Relaxed structures from a DFT study of the reaction Si-Si + CH3OH → Si-OCH3 + H-Si of one molecule with one Si-Si bond in hydrogenated amorphous silicon, with 10% H (modelled as H12Si108)

They can include metastable forms, forms that only their symmetry keeps from distorting, and reference structures, such as a clean host or a free molecule. Many lattices were held, and may come from another functional. Learned potentials proposed many of the starting structures, and made any amorphous part.

A cell of the film with the gas or its products, at a minimum along the reaction's path (1 C, 16 H, 1 O and 108 Si atoms), relaxed in r2SCAN+rVV10:
126
Lattice="12.8895 0.1706 -0.2173 0.1676 13.565 -0.2378 -0.2162 -0.2357 13.3633" pbc="T T T"
H 12.488 3.621 -0.153
Si 4.042 8.994 0.019
Si 11.556 10.71 0.103
Si 4.9 13.213 0.103
Si 11.552 2.557 0.287
Si 6.217 6.188 0.271
Si 8.467 5.355 0.467
H 11.099 7.106 0.506
Si 9.627 7.381 0.538
Si 0.939 11.068 0.641
H 10.331 3.231 0.818
H 11.413 13.501 0.989
Si 3.235 3.347 1.086
H 1.91 4.045 1.113
Si 7.266 9.924 1.106
Si 8.607 13.333 1.177
Si 6.627 12.129 1.284
Si 5.716 8.199 1.416
Si 7.19 1.834 1.632
Si 4.844 4.946 1.696
Si 2.796 9.987 1.777
Si 3.284 13.348 1.818
Si 12.073 1.008 1.902
Si 1.053 12.879 2.09
Si 8.237 3.81 2.235
Si 9.143 9.052 2.182
Si 10.931 10.564 2.435
H 11.004 6.597 2.849
Si 3.442 1.849 2.895
Si 9.709 12.576 3.117
H 12.798 4.698 3.193
Si 3.595 6.159 3.2
Si 3.95 11.614 3.202
Si 2.549 8.186 3.309
Si 6.47 4.743 3.423
Si 5.665 1.425 3.507
Si 6.064 12.568 3.487
Si 4.952 8.156 3.672
Si 10.729 1.009 3.753
Si 9.422 2.893 4.032
Si 10.568 6.755 4.27
Si 8.68 8.155 4.293
Si 12.467 10.391 4.311
Si 0.726 12.293 4.387
Si 6.708 6.874 4.516
Si 8.026 11.998 4.667
Si 0.458 4.629 4.802
Si 2.776 4.704 4.922
Si 2.764 2.308 5.101
Si 5.971 3.196 5.104
Si 1.134 8.412 5.164
Si 2.897 12.024 5.208
Si 10.146 4.706 5.272
Si 12.213 0.688 5.431
Si 12.548 6.848 5.481
Si 7.966 2.2 5.731
Si 8.697 10.03 5.773
Si 0.547 2.55 5.918
H 11.288 4.232 6.118
Si 10.998 10.699 6.124
Si 3.451 0.503 6.549
Si 7.663 0.061 6.569
Si 6.801 6.319 6.774
Si 3.423 10.382 6.796
Si 11.431 12.934 6.848
Si 2.839 8.078 6.905
Si 5.352 4.502 7.048
Si 3.295 5.625 7.008
Si 8.867 5.286 7.081
Si 5.528 -0.024 7.566
Si 8.406 3.15 7.778
Si 12.132 7.345 7.775
Si 7.474 10.098 7.829
Si 12.162 9.691 7.877
Si 5.38 11.264 7.9
Si 9.487 13.378 8.005
Si 1.378 10.633 8.051
Si 0.841 2.872 8.249
Si 0.51 12.745 8.347
Si 2.022 0.841 8.499
Si 6.685 7.967 8.463
Si 10.176 6.337 8.655
Si 6.34 3.36 8.85
Si 2.158 4.709 8.951
Si 9.797 1.938 9.144
Si 9.067 11.351 9.219
Si 2.653 7.929 9.292
Si 11.866 3.062 9.548
Si 5.513 1.224 9.554
Si 0.833 6.524 9.602
Si 8.289 7.011 9.824
Si 11.28 10.649 9.882
Si 4.908 7.597 9.979
Si 2.34 10.049 10.052
Si 4.476 10.963 10.053
Si 7.22 4.946 10.358
Si 3.332 0.929 10.493
Si 10.892 5.036 10.488
Si 0.094 12.461 10.593
H 12.463 2.412 10.736
H 11.277 0.157 10.949
Si 3.38 4.547 11.091
Si 8.781 1.932 11.22
O 0.598 0.403 11.312
Si 6.922 0.518 11.305
Si 12.333 6.802 11.303
Si 8.116 11.895 11.276
Si 5.337 5.776 11.362
Si 5.169 9.336 11.496
Si 3.615 12.501 11.476
Si 11.114 8.953 11.569
Si 8.935 4.208 11.74
Si 8.919 8.153 11.789
Si 1.63 11.271 11.886
H 2.402 5.276 11.968
Si 10.484 0.732 12.147
Si 3.698 2.518 12.238
Si 7.335 9.832 12.166
C 0.868 0.734 12.641
H 0.835 1.822 12.761
H 0.17 6.299 12.783
Si 9.848 12.352 12.828
H 2.893 7.676 12.923
H 1.865 0.39 12.956
Si 5.643 1.392 13.074
H 0.154 0.264 13.328

A cell of the film with the gas or its products, at a minimum along the reaction's path (1 C, 16 H, 1 O and 108 Si atoms), relaxed in r2SCAN+rVV10:
126
Lattice="12.8895 0.1706 -0.2173 0.1676 13.565 -0.2378 -0.2162 -0.2357 13.3633" pbc="T T T"
H 11.679 3.324 -0.242
Si 12.346 2.019 -0.028
Si 4.085 8.928 0.195
Si 4.876 13.217 0.248
Si 11.582 10.628 0.264
Si 6.347 6.159 0.441
H 0.282 4.781 0.484
Si 8.609 5.28 0.626
H 11.17 7.193 0.694
Si 9.681 7.352 0.73
Si 0.963 11.041 0.753
H 2.228 4.274 1.131
H 11.328 13.234 1.143
Si 3.376 3.359 1.245
C 12.835 4.92 1.302
H 11.753 5.095 1.331
Si 7.291 9.912 1.27
Si 8.639 13.295 1.28
Si 6.634 12.119 1.401
Si 5.78 8.16 1.585
Si 7.218 1.798 1.784
Si 11.983 0.822 1.882
Si 4.989 4.92 1.877
Si 2.823 9.972 1.902
O 0.271 3.447 2.009
Si 3.252 13.383 1.952
H 0.463 5.536 2.084
Si 1.038 12.824 2.223
Si 8.299 3.755 2.39
Si 9.156 9.027 2.356
Si 10.962 10.513 2.591
H 12.839 3.558 2.708
Si 3.45 1.862 3.069
H 11.097 6.679 3.056
Si 9.738 12.549 3.239
Si 3.65 6.119 3.335
Si 3.952 11.635 3.324
Si 2.601 8.162 3.461
Si 6.577 4.735 3.611
Si 6.08 12.559 3.607
Si 5.681 1.415 3.655
H 12.598 4.785 3.71
Si 10.784 0.996 3.835
Si 4.998 8.101 3.835
Si 9.462 2.851 4.187
Si 10.614 6.768 4.467
Si 8.717 8.151 4.476
Si 12.504 10.355 4.46
Si 0.764 12.259 4.53
Si 6.768 6.86 4.714
Si 8.044 11.988 4.79
Si 2.815 4.706 5.092
Si 0.493 4.651 5.189
Si 2.807 2.301 5.293
Si 6.031 3.173 5.264
Si 1.183 8.386 5.329
Si 10.172 4.692 5.4
Si 2.93 12.001 5.361
Si 12.248 0.666 5.542
Si 12.568 6.872 5.735
Si 8.015 2.167 5.9
Si 8.71 10.033 5.928
Si 0.604 2.502 6.129
H 11.357 4.216 6.184
Si 11.029 10.675 6.267
Si 7.671 0.026 6.714
Si 3.465 0.466 6.744
Si 6.872 6.277 6.965
Si 3.423 10.391 6.987
Si 11.467 12.914 6.966
Si 2.87 8.086 7.103
Si 5.414 4.466 7.221
Si 3.369 5.627 7.182
Si 8.945 5.242 7.257
Si 5.719 13.497 7.508
Si 8.471 3.11 7.947
Si 12.166 7.332 7.994
Si 12.205 9.657 8.005
Si 7.468 10.054 7.981
Si 5.368 11.233 8.12
Si 9.514 13.326 8.123
Si 1.388 10.673 8.269
Si 0.935 2.848 8.433
Si 0.449 12.756 8.631
Si 2.036 0.802 8.728
Si 6.765 7.904 8.672
Si 10.26 6.236 8.868
Si 6.405 3.309 9.022
Si 2.236 4.702 9.123
Si 9.872 1.866 9.278
Si 9.038 11.303 9.341
Si 2.68 7.967 9.505
Si 5.613 1.171 9.74
Si 11.973 2.938 9.706
Si 0.899 6.509 9.77
Si 8.358 6.9 10.031
Si 11.193 10.453 9.962
Si 4.956 7.589 10.162
Si 2.298 10.089 10.298
Si 4.441 10.984 10.286
Si 12.42 12.443 10.509
Si 7.304 4.83 10.573
Si 3.4 0.952 10.676
Si 11.009 4.916 10.692
H 12.617 2.142 10.8
Si 3.455 4.544 11.27
Si 9.077 1.721 11.435
Si 8.154 11.813 11.429
Si 7.065 0.468 11.48
Si 5.428 5.755 11.537
Si 12.39 6.77 11.454
Si 11.124 8.869 11.744
Si 5.18 9.333 11.68
Si 3.51 12.558 11.65
Si 9.066 4.046 11.92
Si 10.893 0.326 12.016
Si 8.933 8.079 11.982
Si 1.407 11.504 11.972
H 2.47 5.275 12.137
Si 7.361 9.774 12.329
Si 3.776 2.511 12.406
H 0.273 6.394 12.928
Si 9.91 12.272 12.949
H 2.933 7.61 13.106
Si 5.713 1.353 13.2
H 0.692 1.67 13.219

A cell of the film with the gas or its products, at a minimum along the reaction's path (1 C, 16 H, 1 O and 108 Si atoms), relaxed in r2SCAN+rVV10:
126
Lattice="12.8895 0.1706 -0.2173 0.1676 13.565 -0.2378 -0.2162 -0.2357 13.3633" pbc="T T T"
Si 12.473 1.933 -0.115
H 12.375 5.23 0.244
Si 4.077 8.897 0.203
Si 11.581 10.594 0.276
Si 4.87 13.182 0.265
Si 6.31 6.114 0.455
Si 8.579 5.251 0.64
H 11.107 7.205 0.655
Si 9.619 7.341 0.733
Si 0.955 11.019 0.766
H 11.337 13.403 1.126
Si 3.312 3.299 1.287
H 2.039 4.064 1.261
C 12.495 5.161 1.329
Si 7.276 9.882 1.273
Si 8.638 13.269 1.298
Si 6.632 12.09 1.412
H 12.71 7.078 1.621
Si 5.767 8.126 1.599
Si 7.211 1.769 1.801
H 0.198 4.105 1.772
H 11.502 5.036 1.79
Si 12.065 0.917 1.915
Si 4.916 4.898 1.885
Si 2.819 9.94 1.913
Si 3.252 13.326 1.977
O 0.318 6.104 2.064
Si 1.026 12.796 2.242
Si 8.276 3.731 2.408
Si 9.136 9.012 2.373
Si 10.955 10.487 2.601
H 10.957 6.606 3.027
Si 3.457 1.799 3.1
Si 9.758 12.543 3.247
Si 3.96 11.584 3.345
Si 3.635 6.111 3.369
Si 2.599 8.14 3.475
H 12.688 4.443 3.562
Si 6.532 4.697 3.61
Si 6.087 12.521 3.622
Si 5.688 1.372 3.677
Si 10.804 1.002 3.843
Si 4.997 8.093 3.854
Si 9.448 2.829 4.203
Si 10.576 6.724 4.46
Si 8.696 8.121 4.489
Si 12.497 10.317 4.47
Si 0.756 12.223 4.546
Si 6.749 6.825 4.716
Si 8.059 11.967 4.8
Si 0.484 4.541 5.061
Si 2.805 4.66 5.097
Si 2.813 2.258 5.32
Si 6.014 3.141 5.281
Si 1.173 8.345 5.328
Si 10.162 4.659 5.423
Si 2.925 11.964 5.373
Si 12.252 0.642 5.559
Si 12.58 6.784 5.638
Si 8.003 2.137 5.914
Si 8.702 10.004 5.939
Si 0.607 2.473 6.15
H 11.351 4.183 6.199
Si 11.021 10.642 6.274
Si 7.665 -0.004 6.73
Si 3.464 0.424 6.766
Si 6.859 6.246 6.969
Si 3.415 10.351 6.995
Si 11.459 12.882 6.969
Si 2.857 8.047 7.104
Si 5.4 4.437 7.234
Si 3.346 5.585 7.187
Si 8.927 5.205 7.271
Si 5.715 13.462 7.53
Si 12.171 7.26 7.92
Si 8.458 3.075 7.963
Si 12.2 9.596 7.99
Si 7.459 10.026 7.993
Si 5.358 11.197 8.132
Si 9.511 13.296 8.134
Si 1.376 10.63 8.273
Si 0.934 2.812 8.445
Si 0.444 12.717 8.633
Si 2.032 0.765 8.747
Si 6.756 7.873 8.675
Si 10.261 6.207 8.858
Si 6.394 3.282 9.036
Si 2.23 4.665 9.138
Si 9.865 1.837 9.292
Si 9.034 11.274 9.351
Si 2.674 7.932 9.506
Si 11.967 2.91 9.707
Si 0.884 6.478 9.739
Si 5.608 1.144 9.761
Si 8.358 6.875 10.027
Si 11.188 10.403 9.954
Si 4.95 7.558 10.171
Si 2.286 10.051 10.305
Si 4.424 10.95 10.294
Si 12.415 12.395 10.507
Si 7.305 4.804 10.582
Si 3.393 0.923 10.699
Si 11.01 4.894 10.689
H 12.613 2.112 10.8
Si 3.441 4.517 11.288
Si 12.397 6.748 11.434
Si 8.159 11.799 11.445
Si 7.063 0.459 11.509
Si 9.083 1.708 11.459
Si 5.421 5.721 11.543
Si 11.116 8.835 11.749
Si 5.172 9.304 11.687
Si 3.504 12.525 11.665
Si 9.072 4.034 11.934
Si 10.887 0.284 12.024
Si 8.916 8.061 11.977
Si 1.401 11.469 11.98
H 2.468 5.267 12.152
Si 7.352 9.76 12.334
Si 3.742 2.486 12.437
H 0.318 6.367 12.884
Si 9.915 12.241 12.976
H 11.798 3.09 13.053
H 2.924 7.583 13.111
Si 5.69 1.33 13.227
H 0.831 1.44 13.171

A cell of the film with the gas or its products, at a minimum along the reaction's path (1 C, 16 H, 1 O and 108 Si atoms), relaxed in r2SCAN+rVV10:
126
Lattice="12.8895 0.1706 -0.2173 0.1676 13.565 -0.2378 -0.2162 -0.2357 13.3633" pbc="T T T"
Si 12.321 2.094 -0.118
H 11.901 3.524 -0.14
Si 4.049 9.011 0.09
Si 4.836 13.289 0.14
Si 11.58 10.702 0.16
Si 6.265 6.237 0.343
Si 8.512 5.335 0.57
H 11.131 7.123 0.618
Si 9.653 7.369 0.634
Si 0.944 11.174 0.675
H 11.284 13.301 1.005
Si 3.419 3.324 1.137
Si 7.294 9.926 1.091
Si 8.642 13.266 1.105
Si 6.615 12.107 1.206
H 2.035 3.877 1.268
Si 7.318 1.775 1.546
Si 5.735 8.242 1.486
Si 11.895 0.885 1.801
Si 4.83 5.065 1.754
Si 2.774 10.05 1.787
Si 3.283 13.482 1.917
Si 9.134 9.064 2.237
Si 1.014 12.954 2.158
Si 8.157 3.803 2.317
Si 10.922 10.566 2.474
H 1.295 1.869 2.772
Si 3.954 1.874 2.925
H 11.026 6.707 2.967
Si 9.653 12.555 3.114
H 12.773 2.927 3.208
Si 3.91 11.665 3.217
H 1.465 3.557 3.263
Si 3.576 6.253 3.282
H 0.186 5.378 3.355
Si 2.515 8.275 3.369
Si 6.096 12.403 3.42
Si 6.111 1.202 3.485
C 0.968 2.612 3.498
Si 6.378 4.772 3.526
Si 10.606 1.035 3.719
Si 4.936 8.257 3.737
Si 9.284 2.91 4.132
Si 8.628 8.179 4.345
Si 10.511 6.781 4.366
Si 12.429 10.489 4.357
Si 0.703 12.371 4.444
Si 6.658 6.92 4.595
Si 8.002 11.953 4.694
O 1.353 2.164 4.8
Si 0.609 5.276 4.782
Si 3.567 2.587 5.1
H 12.752 4.067 5.09
Si 2.837 4.882 5.101
Si 1.113 8.579 5.246
Si 2.882 12.122 5.243
Si 10.118 4.708 5.331
Si 5.718 3.477 5.385
Si 12.02 0.628 5.472
Si 7.614 2.153 5.614
Si 12.421 7.129 5.653
Si 8.671 10.028 5.847
Si 0.265 2.477 6.076
H 11.242 4.2 6.202
Si 10.965 10.687 6.191
Si 7.56 0.042 6.582
Si 3.411 0.611 6.583
Si 6.885 6.514 6.88
Si 3.347 10.53 6.908
Si 11.332 12.912 6.917
Si 8.856 5.296 7.148
Si 3.329 5.869 7.148
Si 2.747 8.253 7.057
Si 5.409 4.82 7.298
Si 5.45 0.012 7.62
Si 8.301 3.139 7.707
Si 12.174 9.737 7.945
Si 7.434 10.18 7.894
Si 12.108 7.407 7.951
Si 5.305 11.329 8.034
Si 9.396 13.427 8.023
Si 1.341 10.794 8.214
Si 0.868 3.02 8.283
Si 1.942 0.937 8.545
Si 0.365 12.87 8.521
Si 6.762 8.062 8.62
Si 10.196 6.253 8.76
Si 6.355 3.432 8.955
Si 2.202 4.838 9.016
Si 9.754 2.005 9.093
Si 9 11.406 9.229
Si 11.882 3.024 9.545
Si 2.603 8.09 9.459
Si 5.549 1.273 9.591
Si 0.85 6.592 9.72
Si 8.331 6.966 9.937
Si 11.156 10.556 9.89
Si 4.907 7.697 10.05
Si 4.404 11.083 10.21
Si 2.25 10.208 10.252
Si 12.369 12.574 10.422
Si 3.339 1.069 10.526
Si 7.275 4.909 10.506
H 12.547 2.174 10.589
Si 10.944 4.973 10.61
Si 3.419 4.638 11.16
Si 7.006 0.521 11.31
Si 8.997 1.816 11.27
Si 8.114 11.873 11.306
Si 5.382 5.862 11.424
Si 12.35 6.785 11.405
Si 3.455 12.687 11.53
Si 5.151 9.423 11.582
Si 11.13 8.928 11.659
Si 10.81 0.452 11.911
Si 9.006 4.114 11.866
Si 8.948 8.112 11.881
Si 1.355 11.653 11.889
H 2.426 5.334 12.045
Si 7.362 9.797 12.168
Si 3.766 2.601 12.267
Si 9.899 12.303 12.797
H 0.187 6.316 12.891
Si 5.688 1.391 13.048
H 2.914 7.686 12.985
H 0.682 1.613 13.178

A cell of the film after the reaction (1 C, 16 H, 1 O and 108 Si atoms), relaxed in r2SCAN+rVV10:
126
Lattice="12.8895 0.1706 -0.2173 0.1676 13.565 -0.2378 -0.2162 -0.2357 13.3633" pbc="T T T"
Si 12.346 2.006 -0.099
H 11.928 3.437 -0.063
Si 4.059 8.98 0.077
Si 4.866 13.223 0.12
Si 11.586 10.665 0.175
Si 6.29 6.222 0.344
Si 8.548 5.342 0.528
H 11.132 7.17 0.599
Si 9.65 7.39 0.624
Si 0.966 11.099 0.658
Si 3.414 3.365 1.03
H 11.31 13.182 1.029
H 2.066 4.002 1.089
Si 7.26 9.952 1.14
Si 8.667 13.29 1.155
Si 6.635 12.154 1.274
Si 5.738 8.213 1.485
Si 7.315 1.803 1.586
Si 11.927 0.778 1.793
Si 4.87 5.028 1.767
Si 2.807 10.007 1.798
Si 3.269 13.402 1.843
Si 9.122 9.092 2.225
Si 1.035 12.859 2.16
H 1.232 2.015 2.287
Si 8.259 3.792 2.256
Si 10.947 10.554 2.5
Si 3.832 1.858 2.768
H 12.698 2.866 2.929
H 11.155 6.974 2.926
C 0.898 2.599 3.15
H 1.316 3.607 3.054
Si 9.725 12.584 3.146
Si 3.955 11.661 3.221
Si 3.48 6.118 3.278
Si 2.545 8.217 3.381
Si 5.931 1.386 3.525
Si 6.515 4.774 3.464
Si 6.104 12.55 3.493
H 12.516 4.831 3.717
Si 4.921 8.073 3.728
Si 10.77 1.021 3.759
Si 9.444 2.908 4.051
Si 10.581 6.989 4.305
Si 8.636 8.263 4.343
O 1.296 1.962 4.355
Si 12.472 10.407 4.388
Si 0.739 12.299 4.456
Si 6.736 6.895 4.597
Si 8.046 12.037 4.707
Si 2.897 2.303 4.838
Si 6.033 3.22 5.135
Si 2.658 4.699 5.069
Si 9.988 4.917 5.091
Si 2.906 12.022 5.244
Si 0.318 4.678 5.255
Si 1.143 8.448 5.261
Si 12.246 0.7 5.483
Si 12.498 6.973 5.672
Si 8.023 2.247 5.795
H 11.261 4.659 5.799
Si 8.672 10.089 5.839
Si 10.987 10.696 6.189
Si 12.643 2.909 6.327
Si 3.354 0.55 6.545
Si 7.644 0.102 6.602
H 11.257 3.02 6.893
Si 6.836 6.321 6.854
Si 3.388 10.427 6.881
Si 11.398 12.943 6.853
Si 2.827 8.121 7.021
Si 5.387 4.493 7.107
Si 8.932 5.322 7.1
Si 3.336 5.642 7.104
Si 5.48 0.024 7.561
Si 8.507 3.186 7.838
Si 12.132 7.405 7.939
Si 12.173 9.72 7.939
Si 7.424 10.117 7.876
Si 5.331 11.314 7.977
Si 9.473 13.392 8.039
Si 1.352 10.734 8.164
Si 0.922 2.898 8.547
Si 0.397 12.814 8.517
Si 2.003 0.846 8.593
Si 6.72 7.958 8.558
Si 10.228 6.281 8.755
Si 6.419 3.357 8.896
Si 2.217 4.776 9.068
Si 9.884 1.93 9.202
Si 9.013 11.352 9.235
Si 2.636 8.025 9.42
Si 5.612 1.212 9.584
Si 0.863 6.562 9.715
Si 11.974 2.981 9.793
Si 8.327 6.954 9.911
Si 11.175 10.527 9.893
Si 4.918 7.642 10.052
Si 4.421 11.035 10.149
Si 2.271 10.158 10.19
Si 12.402 12.531 10.423
Si 3.408 0.974 10.517
Si 7.267 4.891 10.463
Si 10.951 4.982 10.613
H 12.504 2.242 10.978
Si 3.447 4.609 11.169
Si 7.039 0.491 11.341
Si 9.026 1.788 11.335
Si 8.129 11.846 11.316
Si 5.402 5.826 11.435
Si 12.358 6.784 11.408
Si 3.506 12.602 11.52
Si 5.153 9.39 11.555
Si 11.121 8.91 11.663
Si 9.011 4.112 11.83
Si 10.83 0.392 11.935
Si 8.922 8.123 11.869
Si 1.394 11.576 11.871
H 2.461 5.278 12.083
Si 3.803 2.553 12.216
Si 7.334 9.807 12.204
Si 9.897 12.274 12.829
H 0.186 6.306 12.898
H 2.908 7.664 12.982
Si 5.702 1.363 13.073
H 0.711 1.527 13.217

A cell of the film with the gas or its products, at a minimum along the reaction's path (1 C, 16 H, 1 O and 108 Si atoms), relaxed in r2SCAN+rVV10:
126
Lattice="13.5731 0.2809 -0.1255 0.2768 13.2642 -0.0296 -0.1275 -0.0315 12.9481" pbc="T T T"
H 9.201 5.638 0.014
H 11.23 0.692 0.109
Si 0.353 1.515 0.095
Si 2.935 10.096 0.122
Si 12.79 11.415 0.085
H 12.574 9.96 0.294
Si 1.521 3.466 0.385
Si 10.803 2.059 0.527
Si 7.358 3.355 0.509
C 10.157 5.83 0.499
H 12.06 2.851 0.551
H 12.472 7.856 0.604
O 10.585 4.607 1.044
Si 8.727 8.73 1.106
Si 0.284 7.279 1.197
Si 6.837 7.263 1.204
Si 9.026 12.67 1.24
Si 3.376 2.293 1.298
H 9.995 6.58 1.278
Si 7.165 1.139 1.413
H 11.484 4.724 1.398
Si 7.585 10.774 1.408
Si 0.866 5.122 1.918
Si 3.124 5.758 1.913
Si 7.454 5.104 2.05
H 12.099 6.216 2.221
Si 2.929 11.299 2.173
Si 12.789 12.292 2.258
Si 0.198 0.747 2.395
Si 2.6 0.429 2.53
H 11.359 9.683 2.563
Si 10.438 1.905 2.806
Si 10.291 8.69 2.91
Si 3.935 3.886 2.97
Si 10.54 12.829 2.973
Si 5.682 8.061 3.136
Si 1.071 8.464 3.053
Si 11.183 6.556 3.347
Si 3.339 7.61 3.271
Si 0.918 10.753 3.342
Si 6.52 10.229 3.465
Si 6.544 0.749 3.638
Si 9.329 5.215 3.55
Si 12.577 2.417 3.761
Si 5.972 4.559 3.769
Si 4.427 11.042 3.939
Si 0.253 4.154 4.078
Si 4.33 0.087 4.201
Si 9.136 3.012 4.394
Si 8.777 12.784 4.612
Si 6.849 2.741 4.824
Si 2.522 4.057 4.889
Si 6.338 6.6 4.873
Si 12.612 6.112 5.116
Si 0.607 7.482 5.093
Si 9.517 8.941 5.102
Si 8.623 6.685 5.202
Si 2.701 6.498 5.271
Si 7.91 10.659 5.336
Si 1.189 11.055 5.681
Si 9.628 1.218 5.865
Si 11.972 1.44 5.868
Si 3.451 10.354 5.969
Si 4.452 0.662 6.457
Si 11.361 9.006 6.632
Si 0.131 9.157 6.635
Si 3.064 2.593 6.689
Si 3.556 8.091 6.751
Si 0.372 13.014 6.761
Si 5.587 7.145 6.969
Si 6.205 2.158 7.072
Si 9.408 5.953 7.246
Si 11.623 6.712 7.165
Si 6.815 10.775 7.469
Si 4.596 11.749 7.506
Si 1.399 1.484 7.783
Si 8.414 1.819 7.769
Si 11.583 2.612 7.905
Si 4.533 3.401 8.308
Si 9.58 3.808 8.284
Si 6.57 8.642 8.429
Si 8.703 7.719 8.619
Si 10.238 9.548 8.609
Si 4.808 5.709 8.663
Si 0.894 8.439 8.837
Si 13.445 12.706 8.845
Si 8.616 11.29 8.899
Si 3.172 7.564 8.995
Si 0.012 2.826 9.087
Si 12.787 7.145 9.206
Si 8.937 0.275 9.424
Si 11.287 0.808 9.508
Si 3.314 11.551 9.492
Si 1.673 0.203 9.685
Si 1.113 10.592 9.763
Si 0.333 4.925 10.054
Si 4.961 8.549 10.287
Si 9.8 4.511 10.532
Si 6.386 5.582 10.491
Si 11.326 8.632 10.491
Si 3.971 2.943 10.621
Si 8.54 6.505 10.564
Si 12.581 2.147 10.919
Si 7.568 1.415 11
Si 12.067 4.407 11.15
H 12.325 9.522 11.144
Si 8.294 10.463 11.077
Si 6.189 3.409 11.284
H 1.186 8.185 11.299
Si 2.275 4.483 11.415
Si 4.386 10.519 11.359
H 9.452 11.211 11.663
Si 9.263 8.394 11.759
Si 1.829 0.197 11.981
Si 1.15 11.29 12.03
Si 9.039 2.857 12.088
Si 5.461 7.008 12.072
Si 3.935 1.195 12.21
H 11.564 11.871 12.151
Si 6.426 11.2 12.289
Si 6.066 0.254 12.425
H 12.298 4.872 12.542
Si 3.328 6.224 12.602
H 10.744 6.201 12.722
Si 1.806 7.965 12.652
H 9.493 12.65 12.828

A cell of the film after the reaction (1 C, 16 H, 1 O and 108 Si atoms), relaxed in r2SCAN+rVV10:
126
Lattice="13.5731 0.2809 -0.1255 0.2768 13.2642 -0.0296 -0.1275 -0.0315 12.9481" pbc="T T T"
H 9.269 5.393 -0.038
Si 12.739 11.581 0.039
Si 0.317 1.557 0.114
Si 2.937 10.113 0.113
H 12.23 10.187 0.122
Si 1.54 3.479 0.359
Si 7.395 3.352 0.465
C 10.18 5.602 0.534
Si 10.97 2.847 0.644
H 12.485 7.926 0.579
H 11.195 1.315 0.774
H 12.448 3.087 0.786
Si 8.762 8.703 1.096
O 10.689 4.468 1.163
Si 6.864 7.247 1.195
Si 0.289 7.305 1.17
Si 9.049 12.714 1.19
Si 3.39 2.304 1.285
H 9.904 6.344 1.292
Si 7.168 1.152 1.398
Si 7.644 10.772 1.381
H 9.716 2.533 1.764
Si 0.865 5.142 1.879
Si 3.129 5.766 1.898
Si 7.477 5.079 2.04
H 12.109 6.189 2.156
Si 2.934 11.32 2.163
Si 12.801 12.324 2.257
Si 0.204 0.766 2.39
Si 2.608 0.452 2.53
H 11.383 9.674 2.528
Si 10.328 8.671 2.887
Si 10.539 12.869 2.938
Si 10.365 1.949 3.044
Si 3.948 3.898 2.957
Si 1.088 8.475 3.031
Si 5.7 8.071 3.112
Si 11.214 6.532 3.283
Si 3.355 7.621 3.251
Si 0.923 10.761 3.325
Si 6.545 10.241 3.434
Si 9.353 5.216 3.548
Si 6.567 0.78 3.637
Si 12.592 2.465 3.724
Si 5.987 4.563 3.76
Si 4.451 11.059 3.917
Si 0.269 4.193 4.047
Si 4.349 0.106 4.194
Si 9.139 3.109 4.627
Si 8.788 12.796 4.596
Si 6.851 2.762 4.859
Si 2.529 4.064 4.872
Si 6.35 6.613 4.851
Si 12.618 6.132 5.082
Si 0.621 7.493 5.07
Si 9.542 8.954 5.072
Si 2.714 6.506 5.25
Si 8.635 6.712 5.171
Si 7.927 10.665 5.313
Si 1.203 11.058 5.664
Si 11.984 1.446 5.843
Si 9.636 1.181 5.925
Si 3.471 10.359 5.947
Si 4.439 0.664 6.456
Si 11.376 9.005 6.614
Si 0.146 9.161 6.62
Si 3.053 2.604 6.685
Si 3.571 8.095 6.732
Si 0.383 13.017 6.742
Si 5.6 7.144 6.953
Si 6.195 2.147 7.083
Si 11.632 6.706 7.134
Si 9.408 5.964 7.21
Si 6.83 10.776 7.453
Si 4.604 11.747 7.497
Si 1.397 1.48 7.787
Si 8.403 1.798 7.807
Si 11.582 2.617 7.886
Si 9.574 3.808 8.23
Si 4.531 3.402 8.301
Si 6.58 8.644 8.413
Si 4.819 5.71 8.65
Si 8.712 7.717 8.604
Si 10.257 9.534 8.595
Si 0.908 8.442 8.821
Si 13.456 12.716 8.833
Si 8.633 11.269 8.892
Si 3.187 7.572 8.977
Si -0.005 2.795 9.114
Si 12.809 7.129 9.17
Si 8.954 0.242 9.439
Si 11.29 0.808 9.494
Si 3.326 11.548 9.489
Si 1.688 0.2 9.684
Si 1.117 10.596 9.757
Si 0.375 4.915 10.004
Si 4.976 8.549 10.277
Si 9.795 4.532 10.462
Si 6.398 5.577 10.476
Si 11.355 8.607 10.47
Si 3.994 2.937 10.612
Si 8.546 6.509 10.553
Si 7.614 1.385 11.02
Si 12.504 2.156 10.959
Si 12.068 4.451 11.081
H 12.36 9.491 11.117
Si 8.329 10.444 11.075
Si 6.225 3.394 11.255
H 1.223 8.196 11.277
Si 2.304 4.489 11.393
Si 4.401 10.518 11.354
H 9.482 11.199 11.666
Si 9.305 8.367 11.759
Si 1.791 0.219 11.982
Si 9.102 2.873 12.025
Si 1.138 11.294 12.027
Si 5.483 7.005 12.061
H 11.665 12.329 12.136
Si 3.927 1.188 12.2
Si 6.452 11.189 12.277
Si 6.068 0.244 12.421
H 12.285 4.926 12.471
Si 3.347 6.231 12.591
Si 1.828 7.975 12.637
H 10.789 6.05 12.825
H 9.553 12.732 12.795
